DFT results

## Ti6AgAu (space group #200)
r²SCAN results
computed E_gap: 0.0 eV

## titanium monosulphide (space group #129)
r2SCAN+rVV10 results
computed E_gap: 0.0 eV

## Hf3GeNbO6(AsO4)3 (space group #8)
HSE06 results
computed E_gap: 4.7 eV

## rutile SnO2 (space group P42/mnm)
an optimally tuned hybrid with spin-orbit coupling results
computed E_gap: 3.5 eV
experimental value: band gap 3.54 eV

## beryllium silicon nitride (space group #29)
GW (G0W0 from r2SCAN) results
computed E_gap: 6.7 eV

## Mg7Hg6ReTe14 (space group #146)
r2SCAN+rVV10 results
computed E_gap: 0.2 eV

## LiCuZnGeS4 (space group #82)
HSE06 results
computed E_gap: 2.9 eV

## Ta12C11As2 (space group P-3m1)
r²SCAN results
computed E_gap: 0.0 eV

## In17PaMo2TcO36 (space group P1)
HSE06 results
computed E_gap: 2.4 eV

## PuOTe (space group #129)
r²SCAN results
computed E_gap: 0.0 eV

## LiTlBa2Mg4W2O8(PO4)4 (space group #12)
HSE06 results
computed E_gap: 4.0 eV

## Si4N5 (space group C2/m)
HSE06 results
computed E_gap: 3.8 eV

## Ti7Sn3O20 (space group Cmmm)
HSE06 results
computed E_gap: 3.4 eV

## RbCuSc2Zr2F16 (space group #2)
HSE06 results
computed E_gap: 4.0 eV

## Cs3Ga7Ge6As4 (space group #216)
HSE06 results
computed E_gap: 0.2 eV

## (NH4)3NaSn4F12 (space group P1)
HSE06 results
computed E_gap: 5.0 eV